gallium aluminum antimonide (GaAlSb2) (space group P-4m2), Re replacing Al (Re_Al), ordered phase of the alloy by r2SCAN+rVV10 -> Bader charge of the Re atom in charge state +1 0.02 e, Bader charge of the Re atom in charge state 0 -0.04 e
cubic SrTiO3 (space group Pm-3m), Re on Sr's site by r²SCAN -> Bader charge of the Re atom in charge state +5 3.07 e, Bader charge of the Re atom in charge state +4 2.80 e, Bader charge of the Re atom in charge state +3 2.47 e, Bader charge of the Re atom in charge state +1 1.86 e